Fm-3m LaSb(100) on F-43m CdTe(100)
functional: r2SCAN+rVV10
remark: this method failed a lab check: work of separation
ideal work of separation (W_sep): 0.849 J m⁻²

ZrTeS bilayer
functional: r2SCAN+rVV10
remark: this method failed a lab check: work of separation
work of adhesion (W_ad): 0.281 J m⁻²

I4/mcm Mo5Si3(101) on Cm ScAl3N4(010) [wurtzite (11-20)]
functional: r2SCAN+rVV10
remark: this method failed a lab check: work of separation
ideal work of separation (W_sep): 2.47 J m⁻²

I4/mmm La2O2Te(102)/Fm-3m CaS(100)
functional: r2SCAN+rVV10
ideal work of separation (W_sep): 0.795 J m⁻²
shortest distance across the interface: 2.33 angstrom
interface dipole: -0.365 eV

Fd-3m NdMg2(110)/Im-3m W(110)
functional: r2SCAN+rVV10
ideal work of separation (W_sep): 3.00 J m⁻²
shortest distance across the interface: 2.85 angstrom
contact potential difference Φ(film) − Φ(substrate): -1.76 eV

Pm-3m ScPd3(110)/Fm-3m ThO2(110), fit 2
functional: r2SCAN+rVV10
remark: this method failed a lab check: work of separation
ideal work of separation (W_sep): 1.35 J m⁻²

I-4 ZnAl2Se4(100)/Fd-3m Ge(100)
functional: r2SCAN+rVV10
ideal work of separation (W_sep): 0.968 J m⁻²
shortest distance across the interface: 2.39 angstrom
interface dipole: 1.10 eV

Pm-3m ScAl3(110)/P6_1 In2Se3(10-10)
functional: r2SCAN+rVV10
remark: this method failed a lab check: work of separation
ideal work of separation (W_sep): 1.58 J m⁻²

Fm-3m CaO(100)/R-3m RbLuO2(0001)
functional: r2SCAN+rVV10
ideal work of separation (W_sep): 0.174 J m⁻²
shortest distance across the interface: 3.51 angstrom
interface dipole: 0.123 eV

P6/mmm LaCu2(0001) on Fm-3m Co(111)
functional: r2SCAN+rVV10
ideal work of separation (W_sep): 3.42 J m⁻²
shortest distance across the interface: 2.46 angstrom
contact potential difference Φ(film) − Φ(substrate): -0.873 eV

Pnma SrZrO3(010)/P4mm BaTiO3(100)
functional: r2SCAN+rVV10
ideal work of separation (W_sep): 3.10 J m⁻²
shortest distance across the interface: 1.92 angstrom
interface dipole: -2.87 eV

Pm-3m Sr3SnO(100)/Fm-3m TaN(100)
functional: r2SCAN+rVV10
ideal work of separation (W_sep): 1.36 J m⁻²
shortest distance across the interface: 2.09 angstrom
contact potential difference Φ(film) − Φ(substrate): -0.111 eV

Pm-3m Fe4N(100)/C2/m Hf2Te(001)
functional: r2SCAN+rVV10
ideal work of separation (W_sep): 2.32 J m⁻²
shortest distance across the interface: 2.50 angstrom
contact potential difference Φ(film) − Φ(substrate): 0.865 eV

Fm-3m LaS(100)/P-4m2 AlGaAs2(100) [zincblende (110)]
functional: r2SCAN+rVV10
remark: this method failed a lab check: work of separation
ideal work of separation (W_sep): 1.16 J m⁻²

Pnma NiSi(111)/C2/m Ga4GeO8(001)
functional: r2SCAN+rVV10
remark: this method failed a lab check: work of separation
ideal work of separation (W_sep): 2.00 J m⁻²

Pmn2_1 AgCu2PS4(010)/Pnma YCuS2(100)
functional: r2SCAN+rVV10
ideal work of separation (W_sep): 0.633 J m⁻²
shortest distance across the interface: 2.27 angstrom
interface dipole: -0.0536 eV